Computed values

## otherwise H-covered Si(111), band of the Si-H stretch of SiH3 bonded to Si (one mode per cell) at the reacting site after the step Si2H6(g) → Si2H5* + H* (at two neighbouring top atoms (bare Si and bare Si)), 1.2 nm² cell
r2SCAN+rVV10 results
remark: the product may have lower forms
mean bond length ⟨r⟩ of the stretching bonds: 1.484 Å
Cartesian harmonic force constant k coupling the two atoms along their bond: 16.7 eV/Å²

## a-SiO₂ with 4.1 surface OH sites per nm², band of the Si-O stretch of OH bonded to Hf and Si (one mode per cell) at the reacting site before the step O-H* + O-HfI3* → (O)2HfI2* + HI (earlier: HfI4 binds at O-H and loses I as HI), lateral cell size 1.5 nm²
rev-vdW-DF2 results
remark: one small patch, and a learned potential made the glass
mean bond length ⟨r⟩ of the stretching bonds: 1.669 Å

## hydroxylated monoclinic HfO2(-111), with 2.3 terminal OH and 2.3 bridging OH per nm², band of the Hf-O stretch of OH bonded to Hf (3 modes per cell), 1.3 nm² cell
r2SCAN+rVV10 results
mean bond length ⟨r⟩ of the stretching bonds: 2.036 Å
Cartesian harmonic force constant k coupling the two atoms along their bond: 12.6 eV/Å²

## NH₂/NH-terminated β-Si₃N₄(0001) (6.0 NH₂ nm⁻², 6.0 NH nm⁻²), band of the antisymmetric Si-N stretch of NH bonded to two Si (2 modes per cell) at the reacting site before the step N-H* + MoF6 → N-MoF5* + HF, lateral cell size 1.5 nm²
DFT-PBEsol results
remark: other bonds also changed, which the equation doesn't show
mean bond length ⟨r⟩ of the stretching bonds: 1.718 Å